crystal  space group  system  theory  minimum Pb–Sb interatomic distance in charge state +1 [Å]  off-center distance of the Pb dopant, charge state +1 [Å]
GaAlSb<sub>2</sub>  P-4m2  Ga-site Pb, chemically ordered alloy  HSE06  2.84  0.02